First-principles data

Q: What does PET-OMat-S (machine-learned potential) give for SnSi4Ge5 (space group R3m)?
A: The lowest zone-center optical phonon frequency (negative if imaginary) is 40.47 cm^-1.

Q: What does r²SCAN give for a 2D slab of ordered Ta0.5Nb0.5SSe (+0.8% equibiaxial in-plane strain)?
A: The calculated E_g is 0.0 eV.

Task: estimate the GGA-PBEsol result for CoNiGeSi (space group P21) (+2% biaxial strain in the (001) plane, other dimensions held).
Answer: mean nearest-neighbour (NN) spacing 2.354 Å, shortest Co nearest-neighbour distance 2.313 Å and maximum distance from Co to its first-shell neighbors 2.855 Å

Q: What does GGA-PBE give for rhombohedral LiBS2 (space group #160) (at 4 gigapascals)?
A: The electron effective mass is 0.46 m_0.

Task: estimate the BLYP result for cubic Si5C3 (space group #215).
Answer: V/N 13 Å³ per atom

Q: What does LDA give for HfReS3Se (space group P3m1)?
A: The DOS within ~0.2 eV of E_F is 0.468 states/eV per atom.

Task: estimate the HSE result for ilmenite-type SnMnO3 (space group #148).
Answer: calculated minimum direct band gap 2.448 eV and largest local magnetic moment (spin contribution) 4.572 Bohr magnetons

Q: What does GLLB-SC give for tetragonal Hf2ScNaO6 (space group #121) (at 16 gigapascals)?
A: The hole effective mass (harmonic mean over directions) is 1.437 m_0.

Q: What does r²SCAN give for rhombohedral AlYO3 (space group #155) (uniaxially strained by -1.2% along [1-100])?
A: The electron effective mass is 0.56 m_0.

Task: estimate the HSE06@PBE result for orthorhombic CaCO3 (space group #62) (+1.6% isotropic strain within the (001) plane).
Answer: calculated E_g 7.1 eV

Task: estimate the GFN1-xTB (tight binding) result for trigonal ordered W0.25Mo0.75S0.75Se1.25 (space group #156) (+3% shear, axes [0001] and [1-100]) (remark: doubtful: it relaxed to a cell whose proportions differ from the given one's by over 8%).
Answer: strain energy 0.427 meV/atom and shearing stress (τ) 0.228 GPa

Q: What does PBE+U give for monoclinic SbFe7O12 (space group #8)?
A: The unit cell dimension a is 10.62 Å, the lattice parameter b is 7.610 Å, the c-axis length is 7.568 Å and the conventional unit cell angle β is 134.3 degrees.

Task: estimate the GGA-PBE result for rhombohedral Hf2FeLiO6 (space group #146) (remark: doubtful).
Answer: electron effective mass 4.34 m_0

Q: What does GGA-PBE give for cubic Fe2CoO4 (space group #227) (-2% isotropic strain within the (001) plane)?
A: The net magnetic moment μ is 0.7 Bohr magnetons per atom.
Experiment gives unstrained Fe2CoO4 (spinel, Fd-3m) a saturation moment per atom of 0.529 μB (0 K).

Task: estimate the GGA-PBE result for LaBiFe2O6 (space group R3) (-3% biaxial strain in the (11-20) plane).
Answer: net magnetic moment μ 0.0 Bohr magnetons per atom

Task: estimate the optB86b-vdW result for trigonal ordered In0.25Ga0.75Se0.5S0.5 (space group #156) (at 1 gigapascals).
Answer: electron effective mass 0.13 m_0